Computed values

Y2CuAu3Si4 (P-4m2) by r2SCAN => bare plasma frequency ωpl 3.62 eV, √⟨v_F²⟩ 6.18 ×10⁵ m/s, λ × ρ0 24.9 ×10⁻¹⁶ Ω m², min. plasma freq. 2.10 eV, largest principal plasma frequency 4.17 eV, ρ × λ (best axis) 19.1 ×10⁻¹⁶ Ω m²
SrCaPtAu (F-43m) by r2SCAN => bare plasma frequency ωpl 5.48 eV, √⟨v_F²⟩ 7.25 ×10⁵ m/s, λ × ρ0 13.2 ×10⁻¹⁶ Ω m²
YZnSi (I41md) by r2SCAN => bare plasma frequency ωpl 4.23 eV, √⟨v_F²⟩ 6.05 ×10⁵ m/s, λ × ρ0 17.0 ×10⁻¹⁶ Ω m², min. plasma freq. 4.21 eV, largest principal plasma frequency 4.23 eV, ρ × λ (best axis) 16.7 ×10⁻¹⁶ Ω m²
LaMg11Rh (C2/m) by r2SCAN => bare plasma frequency ωpl 3.70 eV, √⟨v_F²⟩ 4.79 ×10⁵ m/s, λ × ρ0 18.8 ×10⁻¹⁶ Ω m², min. plasma freq. 3.42 eV, largest principal plasma frequency 4.04 eV, ρ × λ (best axis) 16.6 ×10⁻¹⁶ Ω m²
Hf2PdGe2 (C2/m) by r2SCAN => bare plasma frequency ωpl 2.93 eV, √⟨v_F²⟩ 3.58 ×10⁵ m/s, λ × ρ0 22.5 ×10⁻¹⁶ Ω m², min. plasma freq. 2.51 eV, largest principal plasma frequency 3.17 eV, ρ × λ (best axis) 20.0 ×10⁻¹⁶ Ω m²
Zr6AuGa (Pm-3) by r2SCAN => bare plasma frequency ωpl 3.19 eV, √⟨v_F²⟩ 2.88 ×10⁵ m/s, λ × ρ0 15.9 ×10⁻¹⁶ Ω m²
MgAu7Ga2Bi2 (C2/m) by r2SCAN => bare plasma frequency ωpl 5.75 eV, √⟨v_F²⟩ 8.38 ×10⁵ m/s, λ × ρ0 13.4 ×10⁻¹⁶ Ω m², min. plasma freq. 3.88 eV, largest principal plasma frequency 6.59 eV, ρ × λ (best axis) 10.7 ×10⁻¹⁶ Ω m²
CoIr4Ga5 (P4/mmm) by r2SCAN => bare plasma frequency ωpl 3.98 eV, √⟨v_F²⟩ 6.61 ×10⁵ m/s, λ × ρ0 22.9 ×10⁻¹⁶ Ω m², min. plasma freq. 2.48 eV, largest principal plasma frequency 4.55 eV, ρ × λ (best axis) 17.5 ×10⁻¹⁶ Ω m²